Cd₂SeTe (No. 115) by DFT (PBEsol) → bulk modulus K 46 GPa
rock-salt InN (No. 225), constrained to the ZrN lattice by DFT (PBE) → bulk modulus K 226 GPa [lab value: InN (rock-salt, Fm-3m): bulk modulus = 163 GPa (high-pressure phase, zero-pressure value, energy-dispersive XRD)]
Cu₂ZnSnO₄ (No. 164) by SevenNet-l3i5 (machine-learned potential) → bulk modulus K 110 GPa
rock-salt HfN (No. 225) by DFT (PBE) → bulk modulus K 270 GPa [lab value: bulk modulus = 260 GPa]
CdHgZnTe₃ (No. 8) by PET-OMAD-S (machine-learned potential) → bulk modulus K 43 GPa
CoCu (C2/m) by PET-OMat-S (machine-learned potential) → bulk modulus K 165 GPa
Li₄CaSe₂I₂ (No. 123) by PBE+D3 → bulk modulus K 26 GPa
Ta₂NbCN₂ (No. 6) by DFT (PBE) → bulk modulus K 282 GPa
PtNi₃Ge₄ (No. 146) by MACE-MPA-0 (machine-learned potential) → bulk modulus K 125 GPa
RuPdNiSi₆ (No. 156) by PET-OMat-S (machine-learned potential) → bulk modulus K 142 GPa
ScGaO₃ (No. 155) by DFT (PBE) → bulk modulus K 183 GPa
Te (No. 65) by DFT-LDA → bulk modulus K 59 GPa [lab value: Te (P3121): bulk modulus = 23.3 GPa (298 K)]